Calculated properties

Crystal  Symmetry  Case  Method  Quadrupole coupling eQVzz/h of ⁶⁹Ga [MHz]  Net spin on the atom (in its Voronoi cell) [electrons]
wurtzite GaN  P63mc  Fe on Ga's site next to a vacancy of N, charge +2, spin 2, about Cs symmetry, nucleus: Ga with 4 N at 1.93 to 1.96 Å, 3.21 Å from the atom with the most spin, mean of 2 alike  PBEsol on HSE06 geometries  6.59  0.016